bare (100)-oriented silicon surface with asymmetric dimers in a primitive (2×2) pattern, surface Si atom (bonded to Si, and to 2 F and N of the adsorbate; 0.1 Å above the adsorbate-free surface's top heavy atom) beside reacted NF3 (split into N (on Si) and 3 × F (on Si)), adsorbed at a surface density of 0.85 × 10¹⁴ per cm² by r2SCAN on r2SCAN+rVV10 geometries (remark: other products may be lower) => initial-state Bader charge of Si (no core hole) 2.24 e, Bader charge on core-ionised Si, counting the hole's positive charge 2.06 e
amorphous SiO2 with 4.1 OH per nm², surface Si atom (bonded to 3 O, and to C of the adsorbate; 1.4 Å below the adsorbate-free surface's top heavy atom) beside reacted CF2 (inserted into a surface Si-O bond), coverage 0.69 per nm² by r2SCAN on r2SCAN+rVV10 geometries (remark: one small patch, and a learned potential made the glass; the surface is metastable, as it has a lower form; other products may be lower) => initial-state Bader charge of Si (no core hole) 3.11 e, Bader charge on core-ionised Si, counting the hole's positive charge 2.98 e